Computed values

GGA-PBE gives LiAlS2 [Pna21] a modulus of elasticity in shear of 23 GPa and a Young's modulus (Y) of 58 GPa.
r²SCAN gives Pb2Sn3Te5 [R-3m] a modulus of elasticity in shear of 28.9 GPa and a Young's modulus (Y) of 71 GPa.
r2SCAN+rVV10 predicts that K2CdPb [Cmcm] has a modulus of elasticity in shear of 9 GPa and a Young's modulus (Y) of 22 GPa.
r²SCAN gives PuNi3-type YNi3 a modulus of elasticity in shear of 60 GPa and a Young's modulus (Y) of 157 GPa.
r2SCAN+rVV10 gives GdScS3 [Pnma] a modulus of elasticity in shear of 40 GPa and a Young's modulus (Y) of 104 GPa.
r²SCAN predicts that Ni3In4Ga [R-3m] has a modulus of elasticity in shear of 48 GPa and a Young's modulus (Y) of 125 GPa.
r²SCAN predicts that EuPdGa2 [Cmcm] has a modulus of elasticity in shear of 21 GPa and a Young's modulus (Y) of 55 GPa.
r²SCAN predicts that BaPt2Ag3 [P6/mmm] has a modulus of elasticity in shear of 37 GPa and a Young's modulus (Y) of 97 GPa.
GGA-PBE gives Ti2ZnB2 [P-6m2] a modulus of elasticity in shear of 44 GPa and a Young's modulus (Y) of 121 GPa.
r²SCAN predicts that BaCdBiSb [I4/mmm] has a modulus of elasticity in shear of 24 GPa and a Young's modulus (Y) of 59 GPa.
r2SCAN+rVV10 gives Si6BiAs3 [P-3m1] a modulus of elasticity in shear of 24 GPa and a Young's modulus (Y) of 59 GPa.
r²SCAN gives TbPtBi [P63mc] a modulus of elasticity in shear of 37.1 GPa and a Young's modulus (Y) of 97.1 GPa.
GGA-PBE gives Hf3Ge2B4 [P-3m1] a modulus of elasticity in shear of 115 GPa and a Young's modulus (Y) of 278 GPa.
GGA-PBE gives LiBF4 [P3121] a modulus of elasticity in shear of 6.7 GPa and a Young's modulus (Y) of 16 GPa.
r²SCAN gives Ca2EuSbO6 [R3] a modulus of elasticity in shear of 60 GPa and a Young's modulus (Y) of 153 GPa.
r²SCAN predicts that Heusler Co2ZrSn has a modulus of elasticity in shear of 87 GPa and a Young's modulus (Y) of 222 GPa.
r²SCAN predicts that KYMo2O8 [P422] has a modulus of elasticity in shear of 42 GPa and a Young's modulus (Y) of 109 GPa.
r²SCAN predicts that SrV2O6 [Cmc21] has a modulus of elasticity in shear of 33 GPa and a Young's modulus (Y) of 83 GPa.
GGA-PBE predicts that Na2SiO3 [Cmc21] has a modulus of elasticity in shear of 35 GPa and a Young's modulus (Y) of 88 GPa.
GGA-PBE gives Zr3Si2 [P4/mbm] a modulus of elasticity in shear of 88.5 GPa and a Young's modulus (Y) of 217 GPa.
r²SCAN gives CaAu2Ga [Cmcm] a modulus of elasticity in shear of 29 GPa and a Young's modulus (Y) of 78 GPa.
r²SCAN predicts that GdRhSi [Pnma] has a modulus of elasticity in shear of 57.5 GPa and a Young's modulus (Y) of 149 GPa.
r²SCAN gives CuBeP [F-43m] a modulus of elasticity in shear of 49 GPa and a Young's modulus (Y) of 129 GPa.
r2SCAN+U gives Li4CrBr6F [F-43m] a modulus of elasticity in shear of 7 GPa and a Young's modulus (Y) of 19 GPa.
r2SCAN+rVV10 predicts that AgSbCl [P-3m1] has a modulus of elasticity in shear of 6 GPa and a Young's modulus (Y) of 18 GPa.
r²SCAN predicts that ζ-V4C3 has a modulus of elasticity in shear of 166 GPa and a Young's modulus (Y) of 413 GPa.
GGA-PBE predicts that Ti2CrAl5 [I4/mmm] has a modulus of elasticity in shear of 78.9 GPa and a Young's modulus (Y) of 190 GPa.
r²SCAN gives Mn3GeC [Pm-3m] a modulus of elasticity in shear of 62 GPa and a Young's modulus (Y) of 154 GPa.
r²SCAN predicts that GdHfF7 [P21] has a modulus of elasticity in shear of 31 GPa and a Young's modulus (Y) of 77 GPa.
r²SCAN gives GdSeF [P4/nmm] a modulus of elasticity in shear of 51 GPa and a Young's modulus (Y) of 130 GPa.
r2SCAN+rVV10 gives SnVF8 [Cmmm] a modulus of elasticity in shear of 46 GPa and a Young's modulus (Y) of 110 GPa.
r²SCAN gives Hf3ZrO8 [Pm] a modulus of elasticity in shear of 103 GPa and a Young's modulus (Y) of 272 GPa.